DFT results

C3H6MnN4O4 in Pca21, (100) surface, ending in half a plane of H over O, from the bulk band edges
functional: HSE06
EA: 1.45 eV

tetragonal copper chromite in I4_1/amd, (110)-oriented surface, top layer Cu, then 2 O, from the bulk band edges
functional: r²SCAN
EA: 4.45 eV

In3GaO6 in R-3, (21-34) surface, ending in InO over InO2, from the bulk band edges
functional: HSE06
EA: 4.16 eV

rock-salt YN in Fm-3m, (110) surface, ending in half a plane of YN over YN, from the bulk band edges
functional: r²SCAN
EA: 2.82 eV